DFT results

Within rev-vdW-DF2//r2SCAN+rVV10, the reaction WF4* → WF3* + F* (further dissociation; following WF6 → WF5* + F* and then WF5* → WF4* + F*; the grafted W is bonded to four Mo of the surface) on bare Mo(110) (1.12 nm² cell) (remark: not checked against measurements) is found to have a reaction energy ΔE of 0.26 eV and a best-site reaction energy to the product, among the sites sampled of -0.10 eV.
substitutional Sr_Hf defect at the (100) 180° domain wall of Pca2_1 HfO2 (defect at (0, 0, 0) of the nonpolar prototype cell, charge state -2, one per 51 Å² of a wall that preserves the tetragonal pattern and polar-layer registry) was studied in PBEsol on r2SCAN+rVV10 geometries (remark: not checked against measurements; the fixed cell favours places midway through a step; uncorrected for its images' field, which can attract the wall), where its defect–wall interaction energy, with attraction counted as positive equals 0.162 eV.
SiCl adsorbed on Rh(211) precovered with 23.4 Si per nm² (1.07 nm² cell) was studied in r2SCAN+rVV10//rev-vdW-DF2 (remark: the same calculation in rev-vdW-DF2 missed its lab check on clean surfaces; the surface itself rearranges; the layer rearranges into a lower form than its reference; an adsorbed state may be short-lived; the slab's lower magnetic state isn't used), where its E_f [SiH4(g)/HCl(g)/H2(g) reference] equals 2.21 eV and its adsorption energy relative to that on the clean surface (positive = destabilized) equals 6.19 eV.
The reaction RuCpEt(CO)2 → Ru(C5H5)Et(CO)* + CO* (RuCpEt(CO)2 = dicarbonyl(cyclopentadienyl)(ethyl)ruthenium) at a full inhibitor layer of bis(dimethylamino)dimethylsilane (bound by SiMe2(NMe2)2 → SiC6H17N2* + ½ H2; 1.9 per nm²), less one molecule per cell, on clean Ru(0001) (A = 1.57 nm², P = 10 Pa) was studied in transition-state theory on rev-vdW-DF2//r2SCAN+rVV10 (remark: not checked against measurements; an unconfirmed saddle; with estimated vibrations), where its base-10 logarithm of the per-site net rate in s⁻¹ at 150 °C, assuming no competing reactions equals 4.2, its base-10 logarithm of the per-site net rate in s⁻¹ at 250 °C, assuming no competing reactions equals 4.2 and its base-10 logarithm of the per-site net rate in s⁻¹ at 350 °C, assuming no competing reactions equals 4.1.
A Zn atom (neighbours O at 1.87, 1.88 and 1.99 Å; nearest metal Ga at 2.98 Å; 1.96 Å from the defect) at an O vacancy (charge +1; the missing O was bonded to 1 Ga and 2 Zn; nearest metals Ga at 1.8 Å, Zn at 2.0 Å, Zn at 2.8 Å, Zn at 3.0 Å and Zn at 3.3 Å) in amorphous 2:1:1 indium-gallium-zinc oxide was studied in LAK on r2SCAN geometries (remark: a learned potential made the glass; this form is never the stable one in HSE06), where its s-orbital spin population in the atom's PAW sphere equals 0.003 electrons, its n_p↑ − n_p↓ within the atomic PAW sphere equals 0.022 electrons and its spin-up minus spin-down d occupation in the atom's PAW sphere equals 0.024 electrons.
HfCl4 adsorbed on a full inhibitor layer of 2,2,6,6-tetramethyl-3,5-heptanedione (enol) (bound by Hthd + OH* → C11H19O2* + H2O; 1.7 per nm²), less one molecule per cell, on a-HfO2 with an OH site density of 6.7 sites/nm² (A = 1.19 nm², P = 10 Pa) was studied in transition-state theory on rev-vdW-DF2//r2SCAN+rVV10 (remark: not checked against measurements; one patch of a glass that a learned potential made; with estimated vibrations), where its log10(equilibrium coverage) of the molecularly adsorbed species at 250 °C, as a fraction of sites and with reactions neglected equals 0.0.
the gas-phase dissociative electron attachment e⁻ + Cu(acac)(SMe2) → Cu(acac)⁻ + Me2S (acac: acetylacetonato) was studied in PBE0-D3(BJ)//ωB97X-D3(BJ) (remark: not checked against measurements), where its thermodynamic threshold energy at 0 K equals 0.95 eV.
Within r2SCAN+rVV10, initially clean MgO(100) with 0.7 nm⁻² of O replaced, each by 2 Cl (A = 1.41 nm² per surface cell) (remark: from a provisional projection) is found to have a mean ICOHP of the intact Mg–O back bonds before modification, for surface Mg bonded to 1 Cl of the added atoms of -1.36 eV and a mean ICOHP of the intact Mg–O back bonds after modification, for surface Mg bonded to 1 added Cl of -1.37 eV.
Within HSE06 + Boltzmann transport with a constant mean free path, Al2Zr3 (P42/mnm) (cell and coordinates from the r²SCAN meta-GGA) (remark: the same calculation in r2SCAN missed its lab check; so anisotropic that a polycrystal's value can lie far from the mean) is found to have a normal Hall coefficient at 295 K (low field along a, negative for n-type conduction) of 0.874 ×10⁻¹⁰ m³/C, a low-field ordinary Hall coefficient R_H at 295 K for B ∥ c of 7.21 ×10⁻¹⁰ m³/C and an ordinary Hall coefficient R_0 in the weak-field limit at 295 K, averaged over directions (negative for electron-like carriers) of 2.98 ×10⁻¹⁰ m³/C.
Within rev-vdW-DF2 on r2SCAN+rVV10 geometries, one molecule of H2O on a freestanding graphene monolayer missing one six-membered ring, with one hydrogen atom on each of the 6 pore-edge atoms (remark: r2SCAN+rVV10 missed its lab check on the few such cases measured) is found to have an E_ads (physisorption, negative = bound) of -0.280 eV.
Within r2SCAN + Boltzmann transport with a constant relaxation time, Mo5As4 (I4/m) (cell and coordinates from the r²SCAN meta-GGA) (remark: this method missed its lab check on Hall coefficients for a constant mean free path; a component's sign depends on the scattering that is assumed; so anisotropic that a polycrystal's value can lie far from the mean) is found to have a normal Hall coefficient at 295 K (low field along a, negative for n-type conduction) of -3.80 ×10⁻¹⁰ m³/C, a low-field ordinary Hall coefficient R_H at 295 K for B ∥ c of -0.835 ×10⁻¹⁰ m³/C and an ordinary Hall coefficient R_0 in the weak-field limit at 295 K, averaged over directions (negative for electron-like carriers) of -2.81 ×10⁻¹⁰ m³/C.
the reaction N2* → 2 N* on Ir(111) precovered with 3.9 NH per nm² (1.03 nm² cell) was studied in r2SCAN+rVV10//rev-vdW-DF2 (remark: the same calculation in rev-vdW-DF2 missed its lab check on clean surfaces' barriers; the barrier may be far too high, as the path may not begin at the reactant's lowest pose; counts from the reactant's rearranged layer; the top may be too high, as its layer is in a higher form than the reactant's; the search may have missed a lower arrangement of the layer), where its E_TS relative to the gas-phase reactant equals 2.32 eV and its change in transition-state energy from the clean surface, with both energies relative to the gas equals 0.52 eV.